Computed values

Formula & Symmetry & System & Functional & Remark & Result \\
\hline
Si–N bond scission by water in the aqueous phase for silicon oxynitride modeled as the Si(OSiH₃)₂(NH₂)-NHSiH₃ cluster & - & +3 explicit H2O, pure H2O, associative & ωB97M-V/C-PCM//B3LYP-D4 & this method missed its lab check; the change with temperature is unreliable; ωB97M-V's Si-N barriers are far below those from measured etch rates & log10(k_Eyring/s⁻¹) per bond at 80 °C in pure water -2.8; log10(k_Eyring/s⁻¹) per bond at 160 °C in pure water -2.0 \\
Nb & Im-3m & Rh on Nb's site at the top of the slip by 1/2[1-11] on (110) & PBEsol on r2SCAN geometries & not checked against measurements & segregation energy at the site closest to the fault plane (negative = bound) 0.270 eV; E_seg at the most stable site near the fault, negative for binding 0.041 eV \\
(0001)-oriented β-Si₃N₄ with 6.0 NH₂ and 6.0 NH surface species per nm² & - & band of the bend of NH bonded to two Si (mixed with the umbrella of CH3 bonded to Si; one mode per cell) at the reacting site after the step N-H* + SiMe3(NMe2) → N-SiMe2(NMe2)* + CH4, A_cell = 1.5 nm² & r2SCAN+rVV10 & not checked against measurements; the product may have lower forms & out-of-plane IR intensity per cell 46 km/mol \\
BH₃* → BH₂* + H* on Rh(111) & - & - & optB88-vdW//rev-vdW-DF2 & the same calculation in rev-vdW-DF2 missed its lab check & reaction barrier measured from the adsorbed reactant 0.07 eV; Ea,app (from the gas-phase reactant) -2.37 eV \\
amorphous InGaZnO4 (cooled at 3 K/ps) & - & O atom (neighbours Ga at 1.81 Å (which has 4 O), Ga at 1.89 Å (6 O), In at 2.22 Å (6 O); 2.7 Å from the defect) at interstitial H (charge -1; as H on metal; nearest metals Zn at 1.6 Å, Ga at 2.0 Å, Zn at 2.2 Å, Zn at 2.8 Å and Ga at 2.9 Å) & r2SCAN & such values missed their lab check; a learned potential made the glass; usually not the lowest form at this charge & NQCC C_Q for ¹⁷O 5.61 MHz; asymmetry ηQ of the quadrupole coupling tensor 0.87 \\
F at the Σ19 (116)[1-10] symmetric tilt grain boundary in bcc Mo & - & one solute atom per 0.61 nm² & r2SCAN & this method missed its lab check & ΔE_seg for the most stable segregation site, bulk Mo substitutional reference (negative = attractive) -3.15 eV \\
cyclo[CH₂CH₂CH₂CHCH]* on Si-terminated NbSi₂(101̄2) & - & - & rev-vdW-DF2 & this method missed its lab check on binding energies & ΔG_ads (harmonic approximation, 200 °C, 10 Pa) 0.25 eV; ΔG_ads (harmonic approximation, 300 °C, 10 Pa) 0.53 eV; ΔG_ads (harmonic approximation, 400 °C, 10 Pa) 0.80 eV \\
CHCOH* → CCOH* + H* on Ir(211) & - & - & r2SCAN+rVV10//rev-vdW-DF2 & not checked against measurements & reaction energy with each species adsorbed separately -0.22 eV \\
free-standing (111) slab of polar orthorhombic (Pca21) ZrO₂ with 8 cation layers & - & polarization along c, fluorine substituted for oxygen 2:1 on both surfaces, 4 O replaced per surface per 46 Å² cell & LDA on r2SCAN+rVV10 geometries & not checked against measurements & energy of the uncleaved crystal above the bulk monoclinic phase (space group P21/c) 40.1 meV per cation; vacuum-level shift on going from the negatively to the positively polarised face -1.74 eV \\
α-cristobalite SiO₂(101) with 4.9 Q³ silanols/nm² & - & C atom (in C3H9Al; bonded to 3 H and Al; C-Al 1.96 Å; one of 2 alike) of the adsorbed product of the step O-SiMe3* + Al2Me6 → O-Al2Me5* + SiMe4 (earlier: SiMe3(NMe2) binds at O-H and loses NMe2 as HNMe2), adsorbed at an areal density of 0.61/nm² & r2SCAN ΔSCF on r2SCAN+rVV10 geometries & not checked against measurements; the product may have lower forms & core-level C 1s binding-energy shift (relative to C bonded to 3 H and Al in gaseous Al2Me6) -0.22 eV; initial-state part of the C 1s shift (relative to C bonded to 3 H and Al in gaseous Al2Me6) 0.22 eV; final-state (screening) part of the C 1s shift (relative to C bonded to 3 H and Al in gaseous Al2Me6) -0.44 eV \\
amorphous indium gallium zinc oxide with an atomic ratio of In:Ga:Zn = 3:1:1 & - & In atom (bonded to 7 O; 3.68 Å from the defect) at an O vacancy holding one H (charge -1; as H on metal; the missing O was bonded to 2 In and 2 Zn; nearest metals Ga at 1.6 Å, In at 1.6 Å, Zn at 2.1 Å, Ga at 3.2 Å and Zn at 3.4 Å) & LAK on r2SCAN geometries & such values missed their lab check, which had only other elements; a learned potential made the glass; it may ionize in a larger cell; metals trap two of the electrons, and in HSE06 such forms are almost never as stable as charge +1; the sign means little, as η is near 1 & ¹¹⁵In nuclear quadrupole coupling constant (C_Q) -182 MHz \\
isolated neutral Sc–As atom pair & - & most stable electronic state found & scalar-relativistic r2SCAN & - & ΔE from the lowest to the next-lowest electronic configuration found at R = 2 Å 0.64 eV; ΔE from the lowest to the next-lowest electronic configuration found at R = 2.2 Å 0.60 eV \\
silicon & - & N in an interstitial position, charge 0, spin 1/2, about Cs symmetry, nucleus: Si with 1 N at 1.77 Å and 3 Si at 2.33 to 2.46 Å, 3.01 Å from the atom with the most spin & r2SCAN on HSE06 geometries & - & site spin magnetisation (Voronoi-cell integration) 0.016 electrons \\
bare monoclinic WO3(001) & - & ordered monolayer of the amine C10H6F17N (R-NH2 → RNH2*, R = 1H,1H,2H,2H-perfluorodecyl), 3.69 molecules per nm², 2 per cell & optB88-vdW on rev-vdW-DF2 geometries & this kind of calculation missed its lab check; such changes were mostly too negative & coating-induced vacuum level shift without band bending -0.62 eV \\
hexagonal Al₃Y & P6₃/mmc & Y vacancy & r2SCAN + dilute-defect thermodynamics & not checked against measurements & effective energy of formation of the defect at low temperature, stoichiometric crystal 1.81 eV \\
gaseous WO(NMe2) & - & name: (dimethylamido)oxotungsten & B2GP-PLYP-D3(BJ)//ωB97X-D3(BJ) & the doublet is spin-contaminated, so the true gap may differ much & electronic energy difference E(doublet) − E(quartet) 0.21 eV \\
slab of Pca2_1 Hf₀.₅Zr₀.₅O₂(001) in contact on both sides with the Si face of short-circuited WSi₂(001) electrodes & - & 8 cation planes thick, ordered alloy, tetragonal WSi2 strained to fit the film, abrupt single-domain model, polarization counted from cubic fluorite & PBEsol with a finer k-mesh on r2SCAN+rVV10 geometries & the same calculation in r2SCAN+rVV10 missed its lab check; includes any change in the interface's bonding & n-type Schottky barrier for P away from the electrode relative to P toward it -0.48 eV \\
gaseous Ir(NH2)3 & - & name: triamidoiridium & r2SCAN-D4//ωB97X-D3(BJ) & not checked against measurements & vertical ionization potential 7.45 eV; AIE 7.48 eV; adiabatic electron affinity (EA_a) -0.11 eV; vertical detachment energy of the anion 1.07 eV \\
wurtzite Al₀.₇₅Sc₀.₂₅N with 25% Ga on the cation sublattice & - & zero stress, one Al₂₄Sc₁₂Ga₁₂N₄₈ special quasirandom structure (SQS) & PBEsol & the same calculation in r2SCAN+rVV10 missed its lab check & ε∞ perpendicular to c 5.50; electronic dielectric constant along [0001] 5.74 \\
electron-induced heterolytic cleavage BHCl₂ → BHCl⁺ + Cl⁻ in the gas phase & - & - & B2GP-PLYP-D3(BJ)//ωB97X-D3(BJ) & not checked against measurements & 0 K thermochemical limit for the reaction 9.16 eV \\
O vacancy with 2 N in place of 2 O beside it near the interface of amorphous Al2O3 on bixbyite In2O3(001) & - & 0.0 Å past interface 1 into the bixbyite In₂O₃ & r2SCAN & one site in one model; a metastable level in HSE06; the defect moves or rebonds away from this site; includes a wider rearrangement of the stack; the same calculation in HSE06 missed its lab check & +1/0 transition level above the VBM of bixbyite In₂O₃ 1.03 eV \\
cubic zirconium nitride & Fm3̄m & freestanding 0.23 nm (100) film, 1 monolayer & PBEsol on rescaled r2SCAN geometries & a slightly lower magnetic state may exist & N(EF) 0.848 states/(eV atom) \\
Cl on O's site in amorphous Ga2O3 & - & at an O site originally bonded to Ga at 1.90 Å, Ga at 1.90 Å, Ga at 1.98 Å & HISS & a learned potential made the glass; not checked against measurements; one site in one model & reaction energy for filling the oxygen vacancy with ½Cl₂ (charge state 0 → +1, Fermi level at the CBM, negative if favorable) -0.53 eV; reaction energy for filling the oxygen vacancy with ½Cl₂ (charge state +2 → +1, Fermi level at the CBM, negative if favorable) -2.61 eV \\
ferroelectric o-phase (Pca21) Hf₀.₅Zr₀.₅O₂ (001) layer between two grounded Mo (110) contacts & - & 8 cation planes thick, ordered alloy, bcc Mo strained to fit the film, abrupt single-domain model, polarization counted from cubic fluorite, with 1/2 O removed and 1/2 F added for each outermost cation at its top interface & TASK on r2SCAN+rVV10 geometries & not checked against measurements; such voltages were far off in lab checks, mostly with the wrong sign & (φn^top − φn^bottom)/e at zero displacement field 0.00 V \\